Simulation summary

| Formula | Symmetry | Case | Method | Result |
|---|---|---|---|---|
| Ga1 K3 P2 | #15 | - | DD-RSH-CAM | computed smallest direct gap 2.906 eV |
| Ag3 Fe2 Ge1 | #194 | - | DFT-r2SCAN | density of states within about 0.4 eV of the Fermi level 0.655 states/eV per atom; spin polarisation near the Fermi level -61.63 %; largest spin moment on one atom 3.272 μB |
| Al1 Ba1 F1 Si1 | #129 | - | DFT-r2SCAN | lattice constant a 4.196 Å; lattice constant c 9.876 Å; density 4.037 g/cm³; mean distance to the nearest neighbour 2.595 Å |
| Al1 Bi1 O3 | #12 | - | DFT-r2SCAN | shortest distance from Al to its first shell of neighbours 1.881 Å; longest distance from Al to its first shell of neighbours 1.964 Å |
| Co2 Ni1 Si3 Ti3 | #156 | - | MACE-MPA-0 (machine-learned potential) | shear modulus (Hill average) 46.20 GPa; Young's modulus (Hill average) 125.2 GPa; elastic constant C11 196.6 GPa; elastic constant C12 114.8 GPa; elastic constant C13 110.4 GPa; elastic constant C33 232.7 GPa |
| RbCuMnTe2 | I-4m2 | +2.4% uniaxial strain along [001] | DFT-HSE06 | net moment 1.00 μB/atom |
| Hg2 Mg2 Te5 Zn1 | #119 | biaxial ε∥ = -1%, (001) plane | DFT-r2SCAN | computed smallest direct gap 0.890 eV |
| Ca2 N4 Ti1 Zr1 | #99 | - | PET-MAD-S 1.6 (machine-learned potential) | volume 14.7 Å³/atom |
| Al1 Ga7 P4 Sb4 | #160 | - | DFT-r2SCAN | density 4.771 g/cm³; mean distance to the nearest neighbour 2.448 Å; lattice constant a 4.104 Å; lattice constant c 80.62 Å; mean distance from the Sb site to its 4 nearest neighbours 2.593 Å |
| Al7 P6 Sb1 | #8 | uniaxially strained by +0.75% along [010] | PET-OMat-S (machine-learned potential) | energy relative to the unstrained cell 0.362 meV/atom; uniaxial stress, positive in tension 0.721 GPa |
| Sn2GeS6 | R-3 | at 2 GPa | r²SCAN+rVV10 | lattice constant a 6.162 Å; lattice constant c 17.02 Å; density 4.473 g/cm³; mean distance to the nearest neighbour 2.447 Å; shortest distance from Ge to its first shell of neighbours 2.418 Å; longest distance from Ge to its first shell of neighbours 2.418 Å |
| Cu3 In1 O12 V4 | #204 | - | DFT-r2SCAN | net moment 0.10 μB/atom |